beta-Si$_{3}$N$_{4}$, substitutional C on the Si site paired with substitutional C on the Si site (CSi–CSi), net magnetization 1 μB (q = +1), 0 μB (q = 0), metastable geometry for q = 0 by HSE06 hybrid DFT (remark: the pair isn't bound at some charges; such values missed their lab check) → spectral width of the emission at T = 0 K (e⁻ capture, initial q = +1) 0.71 eV
Si2N2O (space group Cmc21), Cr on Si's site, net spin 3 μB at charge -1 and 4 μB at charge -2 by DD-r2SCAN (remark: such values missed their lab check) → spectral width of the emission at T = 0 K (e⁻ capture, initial q = -1) 0.62 eV, emission linewidth at 0 K for hole capture by the -2 charge state 0.63 eV
α-Al$_{2}$O$_{3}$, substitutional Sc on the Al site (ScAl), spin magnetic moments of 0 and 1 μB in charge states 0 and -1, respectively by DD-r2SCAN (remark: such values missed their lab check) → emission linewidth at 0 K for hole capture by the -1 charge state 0.77 eV
monoclinic HfO2 (space group P21/c), W on Hf's site next to a vacancy of O, on the O site with 3 Hf neighbours at a mean 2.08 Å, net spin 2 μB at charge +2 and 1 μB at charge +1, in a metastable form at charge +2 and +1 by r2SCAN meta-GGA (remark: the host also self-traps holes; such values missed their lab check) → emission linewidth at 0 K for hole capture by the +1 charge state 0.46 eV